* monoclinic hafnia, Re dopant on a Hf site, ground-state configuration in each charge state: DD-r2SCAN (remark: not checked against measurements) relaxation volume for q = +1, E_F at the VBM -6.0 Å3, ΔV_rel (q = +1, E_F = E_C) -4.7 Å3
* zinc-blende silicon carbide, Mn dopant on a Si site, ground-state configuration in each charge state: hybrid DFT (HSE06) (remark: not checked against measurements) relaxation volume for q = -1, E_F at the VBM 5.0 Å3, ΔV_rel (q = -1, E_F = E_C) 5.4 Å3, lowest (most negative or least positive) strain derivative of the formation energy among defect orientations, (001) biaxial tension, charge state -1, Fermi level at the valence band maximum -178 meV/%, maximum dE_f/dε over defect orientations for biaxial tensile strain in the (001) plane, q = -1, E_F at the VBM -56 meV/%, strain derivative of the defect formation energy for uniaxial stress along [110] (tensile strain positive), charge state -1, E_F at the VBM, minimum over defect orientations -94 meV/%, maximum strain derivative of the defect formation energy over orientations, uniaxial tension along [110], charge state -1, Fermi level at the VBM -30 meV/%
* diamond cubic silicon (No. 227), vanadium interstitial, in the lowest-energy configuration along its migration path: DFT-PBEsol (remark: the same calculation in r2SCAN missed its lab check) relaxation volume for q = +2, E_F at the VBM 5.2 Å3, ΔV_rel (q = +2, E_F = E_C) -0.9 Å3